Simulation summary

- 4H-SiC (P63mc), Mg on Si's site next to interstitial F, 4H polytype, charge +1, C1 but nearly Cs symmetry, local vibrational mode: the highest of 5, mostly of atoms other than the defect's F and Mg, in a phonon gap: r2SCAN meta-GGA (remark: its lab check passed, but had no case like this; the ground state's spin is unsure) Δν<sub>harm</sub> (¹²C→¹³C, one C at 2.23 Å from defect Mg) -19.1 cm^-1
- hydrolysis of the Si–Br bond in Si(SiH<sub>3</sub>)<sub>3</sub>–Br (a cluster model of halogen-etched silicon) in aqueous solution, 1 further explicit water, in pure water, associative path: LC-ωPBE-D3(BJ)/SMD//B3LYP-D4 (remark: this method missed its lab check; rough, as its top isn't a saddle) maximum Gibbs energy rise from the reactants or any minimum to a later transition state at 25 °C 71.3 kJ/mol, lg(k/s⁻¹) per bond from Eyring theory in pure H2O at 25 °C 0.3
- monoclinic ZrO<sub>2</sub>, nearest-neighbor Sr<sub>Zr</sub>–Nb<sub>Zr</sub> pair, lowest-energy configuration for each charge state: HSE06 hybrid DFT (remark: the pair may not be bound; the supercell may bias an open shell's anisotropy; it may have changed its form; not checked against measurements) ε(-2/-3) − E<sub>VBM</sub> at -2% biaxial (001) strain 5.097 eV
- Ir(hfac)(CO)2 adsorbed on Ir(211) precovered with 2.2 Si per nm², 1.82 nm² cell, hfac: hexafluoroacetylacetonate: r2SCAN+rVV10//rev-vdW-DF2 (remark: the same calculation in rev-vdW-DF2 missed its lab check on clean surfaces; an adsorbed state may be short-lived; it binds differently on the clean surface) adsorption energy relative to that on the clean surface (positive = destabilized) 0.84 eV
- a-InGaZnO (In:Ga:Zn = 2:1:3), In atom (bonded to 5 O; 3.59 Å from the defect) at interstitial H (charge -1; as a hydroxyl; nearest metals Zn at 2.4 Å, Zn at 2.5 Å, Ga at 2.5 Å, In at 2.8 Å and Ga at 3.0 Å): r2SCAN meta-GGA (remark: not checked against measurements; a learned potential made the glass; metals trap two of the electrons, and in HSE06 such forms are almost never as stable as charge +1; includes a lasting rearrangement of the glass; without the cell's charged background, about 0.2 eV higher per unit of positive charge; with the core hole its sign may differ) initial-state indium 1s core-electron binding energy minus its mean value in the film without defects -0.24 eV, In 1s binding energy shift in the initial-state approximation, relative to the same atom without the defect 0.00 eV
- iridium silicide IrSi (Pnma), S<sub>i</sub>, minimum-energy S site, neighbors: 1 Si and 3 Ir, Si dislodged from host lattice sites, H<sub>2</sub>S precursor giving off H<sub>2</sub>: r2SCAN meta-GGA (remark: not checked against measurements) heat of solution without zero-point correction 3.09 eV, heat of solution with zero-point correction 3.04 eV
- Ge(110), with one H on each top Ge atom, etch step (*Ge)(*GeH)2Ge• + CF4(g) → (*Ge)(*GeH)2GeF + CF3(g) (the dangling bond taking F from CF4), 1.36 nm² cell: HSE06-D3(BJ)//r2SCAN+rVV10 (remark: this method missed its lab check on barriers; semilocal DFT tends to lower or remove radicals' barriers) barrier height ΔE‡ above the adsorbed pre-reaction complex 1.74 eV, relative TS energy (separated reactants = 0) 1.62 eV, reverse barrier from the adsorbed products 1.03 eV, overall energy barrier (largest increase from any state to a subsequent one, including desorption) 1.74 eV
- clean AlAs(001)-c(4×4)β surface, reaction As4(g) → As4* (adsorption of a growth species), simulation cell of area 1.28 nm²: rev-vdW-DF2//r2SCAN+rVV10 (remark: not checked against measurements) energy of adsorption (negative = bound) -0.53 eV
- rearranged form of fluorinated α-Al2O3(1-102), with terminal F and bridging F, after adsorbing 1.6 HF per nm², removal of one surface atom as AlF3(g), 1.22 nm² cell: r2SCAN+rVV10 (remark: not checked against measurements; a rebuilt layer, which a real surface needn't reach; an upper bound) ΔE<sub>removal</sub> at the most favorable site found, with any ligands drawn from the surface 3.15 eV
- substitutional Cl at the O site in low-density amorphous InGaZnO<sub>4</sub> (ρ = 5.24 g/cm³): DD-PBE0 (remark: a learned potential made the glass; not checked against measurements) standard deviation over sites of the Fermi level, counted upwards from the conduction band minimum, at which the ion takes two electrons and parts into a neutral O vacancy and a distant ion (charge +1) 0.21 eV
- (001)-oriented SnF<sub>4</sub> surface, reaction SnI3* + F* + SiI4(g) → SnI4* + SiFI3(g) at a top Sn atom (originally bonded to 6 F), cell area 1.65 nm²: RPBE//r2SCAN+rVV10 (remark: not checked against measurements; a state may be metastable) ΔE of ligand uptake -0.65 eV
- Ni3Si (Pm-3m), Al migration by the vacancy mechanism, on Ni's site, paired with a vacancy of Ni, rich limits set by the pure elements or spontaneous vacancies, ignoring other compounds: r2SCAN meta-GGA (remark: this method missed its lab check; an upper bound; diffusion in real samples may be far faster) Ni-rich activation energy for diffusion via equilibrium vacancies 2.58 eV, Si-rich activation energy for diffusion via equilibrium vacancies 2.00 eV